First-principles data

[DFT (PBEsol)] rock salt-type GaN:Li,Ti (8.33% Li, 16.7% Ti, relative to all cations), relaxed lattice parameters and positions (zero stress), one Ga36Ti8Li4N48 SQS, no configurational averaging (remark: the same calculation in r2SCAN+rVV10 missed its lab check): energy relative to the wurtzite phase = 475.3 meV per formula unit
[DD-PBE0 on HSE06 geometries] wurtzite aluminium nitride (P6_3mc), nearest-neighbor Zr_Al–Zn_Al pair, charge +1, spin 1/2, about Cs symmetry, nucleus: N with 3 Al at 1.90 Å and 1 Zn at 2.18 Å, with the most spin: ¹⁴N Fermi contact hyperfine constant = 16.0 MHz, dipolar hyperfine coupling T of ¹⁴N (A∥ = A_iso + 2T) = 29.1 MHz, CQ(¹⁴N) = 5.43 MHz, atomic spin population (Voronoi partitioning) = 0.606 electrons
[HISS] hafnium zirconate (Pc), C_O, O position, neighbour shell 2 Hf + 2 Zr averaging 2.19 Å, spin moment 0 μB at q = +4, 1 μB at q = +3, metastable at q = +4 (remark: it has rearranged away from the named sites; such values missed their lab check): energy released on relaxing charge state +4 from the equilibrium geometry of charge state +3 to its own = 1.60 eV, Huang–Rhys S of the final charge state +4 after a vertical transition at the geometry of charge state +3 = 45, effective vibrational energy ħΩ of the charge +4 state along the +4/+3 configuration coordinate = 32 meV, energy released on relaxing charge state +3 from the equilibrium geometry of charge state +4 to its own = 1.66 eV, Huang–Rhys S of the final charge state +3 after a vertical transition at the geometry of charge state +4 = 40, effective vibrational energy ħΩ of the charge +3 state along the +4/+3 configuration coordinate = 38 meV
[DFT (PBEsol)] orthorhombic Pca2_1 Hf0.5Zr0.5O2 with Gd and Si on 12.5% and 6.25% of the cation sites and compensating V_O on 3.12% of the O sites, fully relaxed, one Hf13Zr13Gd4Si2O62 special quasirandom structure (SQS), single-domain, x_1 along the long axis and x_3 along P, with P referenced to fluorite (remark: not checked against measurements; a more distorted form of the stress-free polar phase is lower): stress-form piezoelectric constant (e33) = -1.11 C/m2, stress-form piezoelectric constant (e31) = -0.92 C/m2, stress-form piezoelectric constant (e32) = -1.01 C/m2, stress-form piezoelectric constant (e15) = 0.01 C/m2, stress-form piezoelectric constant (e24) = 0.63 C/m2
[r2SCAN+rVV10] hydroxylated rutile SnO2(110) at terminal and bridging OH coverages of 4.7 and 4.7 per nm², reaction O-H* + O-Sn(tBu)(NMe2)2* → (O)2Sn(tBu)(NMe2)* + HNMe2 (later ligand exchange; following O-H* + Sn(tBu)(NMe2)3 → O-Sn(tBu)(NMe2)2* + HNMe2; the grafted Sn is bonded to one O of the surface), periodic surface cell, 1.29 nm² (remark: not checked against measurements; sensitive to the slab's thickness): ΔE_rxn (separated products) = 0.33 eV, best-site reaction energy, products separated = 0.16 eV, reaction energy with products still adsorbed = -0.50 eV, energy needed to release the adsorbed product into the gas phase = 0.83 eV
[HSE06 ΔSCF on r2SCAN+rVV10 geometries] hydroxyl-covered α-Al2O3(0001) bearing 5.1 bridging and 5.1 terminal OH per nm², C atom (in C3H9Si; bonded to 3 H and Si; one of 3 alike) of the adsorbed product of the step O-H* + SiMe3(NMe2) → O-SiMe3* + HNMe2, at a coverage of 0.73/nm² (remark: not checked against measurements; the product may have lower forms): C 1s core-electron binding energy (CEBE) relative to that of C with 3 H and one Si as bonded neighbours in the free Me3SiNMe2 molecule = -0.38 eV
[HSE06-D3(BJ)//r2SCAN+rVV10] α-cristobalite SiO2(101) with 4.9 single silanols per nm², etch step (*NH)SiF2(CH3) + HF(g) + H2O(g) → *NH2 + H2O(g) + SiF3(CH3)(g) (HF breaking the last Si-N back bond, with H2O as the proton's relay), 1.63 nm² cell: computed initial thin-slab band gap including surface states = 6.91 eV, highest occupied level of the slab relative to the vacuum level before reaction = -8.00 eV, E_LUMO − E_vac of the slab before reaction = -1.09 eV, computed HOMO–LUMO gap of the thin slab after the step (including surface states, any gaseous product removed) = 6.23 eV, position of the slab's highest occupied electronic level after the step and loss of any gaseous product (vacuum level set to zero) = -7.50 eV, position of the slab's lowest empty electronic level after the step and loss of any gaseous product (vacuum level set to zero) = -1.27 eV
[HISS] interstitial O near the HfO2/Si(001) interface, 0.6 Å into the Si from interface 1, the upper (001) face of Si against HfO2, bonded to 2 Si at charge 0, bonded to 1 Hf + 1 Si at charge -2, Fermi level at the VBM of Si, against O2 molecules (remark: one site in one model; its depth differs with its charge; not checked against measurements): E^f (q = -2) = 0.43 eV
[r2SCAN molecular dynamics] Si(100)-(2×1) surface with all dimers doubly occupied by H (one per dimer atom), one impact of a neutral 25 eV Kr atom, polar angle 0°, aim 0.1 Å from highest Si, trajectory clearing H at 1.4 Å above the top by 0.58 Å and Si at the top by 0.10 Å, T_slab = 0 K, depth origin at the host's highest atom, positive downward (remark: one trajectory, not a mean): instantaneous projectile kinetic energy (t = 48.9 fs) = 9.22 eV, instantaneous projectile kinetic energy (t = 66.6 fs) = 3.63 eV, instantaneous projectile kinetic energy (t = 148 fs) = 1.14 eV, instantaneous projectile kinetic energy (t = 268.8 fs) = 1.59 eV, instantaneous projectile kinetic energy (t = 322.9 fs) = 2.65 eV, instantaneous projectile kinetic energy (t = 395.4 fs) = 2.89 eV
[r2SCAN+rVV10] initially clean Rh(100) after adsorption of 3.5 S atoms per nm², reaction S(g) → S(surface), 1.15 nm^2 surface supercell (remark: this method missed its lab check; its electronic state is in doubt): average reaction energy from zero to this coverage = -6.38 eV
[ωB97M-V/C-PCM//B3LYP-D4] NH3-assisted hydrolysis of the Si–O bond in Si(CH3)2(OH)-OSiH3 (a low-k organosilicate cluster model) in aqueous solution, explicit solvation by 3 further H2O, 1 mol dm⁻³ etchant, by an associative mechanism (remark: this method missed its lab check): Gibbs free energy of the reactant complex relative to the separated reactants at 25 °C = 30.8 kJ/mol, G(adduct intermediate) − G(separated reactants) at 25 °C = 83.4 kJ/mol, Gibbs free energy change ΔG on going from the separated reactants to the second TS (Si–O scission) at 25 °C = 85.8 kJ/mol, product-complex free energy at 25 °C, referenced to the free reactants = 32.8 kJ/mol
[r2SCAN meta-GGA] perfect crystal of hcp Ru, pure uniaxial strain normal to (11-21) at 0 K, in the smallest cell, which cannot slip (remark: not checked against measurements): ideal tensile strength (ITS, max. normal stress) = 47.7 GPa
[r2SCAN meta-GGA] Tl-doped SiGe (F-43m, 3.7×10²⁰ cm⁻³, 1.56% of Si sites substituted), ordered alloy supercell, periodic charge-neutral doping, pristine r2SCAN lattice constants, SOC not included (remark: the same calculation in HSE06 missed its lab check): optical effective mass of the valence-band holes = 0.330 m_e, unscreened plasma frequency = 1.24 eV
[PBEsol ΔSCF on r2SCAN+rVV10 geometries] bare β-Ga2O3 (010) surface, surface Ga atom (bonded to 4 O; 0.5 Å below the adsorbate-free surface's top heavy atom) beside reacted BCl3 (split into BCl2 (on Ga and O) and Cl (on Ga)), at a coverage of 0.73/nm² (remark: its lab check passed, but had no case like this; the surface is metastable, as it has a lower form; other products may be lower): Ga 2p3/2 core-level shift with respect to the substrate line = 0.83 eV
[ωB97M-V/SMD//B3LYP-D4] the aqueous cleavage of the Sn-O bond of SnF3-OSi(OH)3 (a cluster model of a silicate of Sn) by HF with H3O⁺, 3 further explicit waters, etchant at 1 mol/L, its parts already together, a path on which the metal first binds the new group (remark: this method missed its lab check; the change with temperature is unreliable; the metal has fewer neighbors than in many solids, so may react far more easily than its film; the metal may hold too few waters; ωB97M-V's barriers on metals are below measured ones; forms with a further bridge, which can be much lower, were left out): Δ‡G at 80 °C (greatest increase from the reactants or any preceding local minimum) = 31.1 kJ/mol, per-bond log10 TST rate (rate in s⁻¹) for 1 M preassociated etchant at T = 80 °C = 8.3
[HSE06 ΔSCF on r2SCAN geometries] baddeleyite (zirconium(IV) oxide), nearest-neighbor N_O–Ge_Zr pair, charge +3, on the O site with 3 Zr at 2.05 to 2.16 Å, atom: Zr with 6 O at 2.03 to 2.25 Å and 1 N at 2.50 Å, 2.3 Å from the defect (remark: such values missed their lab check, which had only other elements): Zr 3d core-level binding energy shift from the defect-free crystal = 0.62 eV